Computed values

SiC (P63/mmc)
functional: PW91
remark: doubtful: it includes the strain energy of another functional's geometry
energy relative to the P63mc structure: 813.6 meV/atom